Crystal  Space group  System  Functional  Remark  Work function φ [eV]
L12 ScPt3  Pm-3m  (111) surface, 9.2 Å film  PBE  -  4.84
Ba3Al2Si2  -  (010) thin film, with a thickness of about 10 Å  PBE  -  2.74
W2Mo  Fmmm  (010) surface, 4.5 Å film  LDA  -  4.56
tungsten digermanide  I4/mmm, no. 139  (001) surface, 12.3 Å thick film  PBE  -  4.31
LiNbO2  P63/mmc  (11-20) surface, 4.3 Å film  LDA  -  3.25
ZnSiS3  -  two-dimensional structure  rSCAN  doubtful  6.70
CsMn2P2  I4/mmm, no. 139  (101) surface, 3.6 Å thick film  PBEsol  -  3.89
iron sesquisulfide  R-3c, no. 167  (0001) surface, 4.6 Å thick film  r2SCAN+rVV10  doubtful  5.84